{"formula": "Cs2RbCaF5", "sg": "Pmm2", "xc": "DFT (r2SCAN)", "formation enthalpy [eV/atom]": -3.33}
{"formula": "RhO(OH)", "sg": "Pmn21", "xc": "r²SCAN+rVV10", "formation enthalpy [eV/atom]": -1.06}
{"formula": "ZrNi4B", "sg": "P6/mmm", "xc": "DFT (r2SCAN)", "formation enthalpy [eV/atom]": -0.44}
{"formula": "rock-salt silver bromide", "xc": "r²SCAN+rVV10", "formation enthalpy [eV/atom]": -0.44, "experiment": "formation enthalpy -100.37 kJ/mol, or -0.52013 eV/atom (298 K)"}
{"formula": "Ti6Sn2N", "sg": "P-3m1", "xc": "DFT-PBEsol", "formation enthalpy [eV/atom]": -0.78}
{"formula": "LaScSe3", "sg": "Pnma", "xc": "r²SCANh", "formation enthalpy [eV/atom]": -2.21}
{"formula": "Sc3Os3Cu2Be", "sg": "Imm2", "xc": "DFT (r2SCAN)", "formation enthalpy [eV/atom]": -0.38}
{"formula": "NdNi2As2", "sg": "P4/nmm", "xc": "DFT-PBE", "formation enthalpy [eV/atom]": -0.82}